Compound; Case; Method; Remark; Result
Cl + Os system (two neutral atoms in free space); pair energy minus the sum of the isolated-atom energies, lowest state found; scalar-relativistic CCSD(T); "not checked against measurements; lacks spin-orbit coupling, which matters here"; "interatomic potential at 1.6 Å 4.579 eV; interatomic potential at 1.8 Å -0.997 eV; interatomic potential at 2 Å -2.833 eV"
bare Ru(0001); trichloro(propyl)silane adsorbed, 1.01 nm² cell; transition-state theory on optB88-vdW//r2SCAN+rVV10; not checked against measurements; "molecular desorption activation energy from the local Arrhenius slope at 250 °C 0.85 eV; log10 of the molecular desorption rate constant in s⁻¹ at 150 °C 7.6; log10 of the molecular desorption rate constant in s⁻¹ at 250 °C 9.5; log10 of the molecular desorption rate constant in s⁻¹ at 350 °C 10.8; log10 of the molecular desorption rate constant in s⁻¹ at 450 °C 11.7"